DFT results

crystal  symmetry  system  theory  result  observed
InCl  Fm-3m  -  PET-OMat-S (machine-learned potential)  ΔHf -1.0 eV per atom  InCl (cubic, P213): formation enthalpy = -186.2 kJ/mol (298 K)
ZnCdAs4  F222  1 + 1 superlattice  DFT-PBEsol  mh* (harmonic average over directions) 0.198 m0; G_Hill 24.50 GPa; VRH-averaged elastic modulus E 63.15 GPa; ω_max(Γ) of the simulation cell 256.1 cm⁻¹; Voigt-Reuss-Hill Poisson ratio ν_VRH 0.289; polycrystalline P-wave velocity 3.765 km/s  -